First-principles data

N2OSi2 in Cmc21, orthorhombic, Se replacing N (Se_N) / DD-RSH-CAM / closest selenium–silicon distance, charge state +1 2.20 Å / displacement of Se from the lattice site in charge state +1 0.92 Å / closest selenium–silicon distance, charge state -1 2.18 Å / displacement of Se from the lattice site in charge state -1 2.24 Å / closest selenium–silicon distance, charge state -3 2.44 Å / displacement of Se from the lattice site in charge state -3 2.24 Å
α-N4Si3, Se replacing N (Se_N), on the 6c site with 3 Si neighbours at a mean 1.73 Å / r2SCAN meta-GGA / closest selenium–silicon distance, charge state -3 2.40 Å / displacement of Se from the lattice site in charge state -3 2.11 Å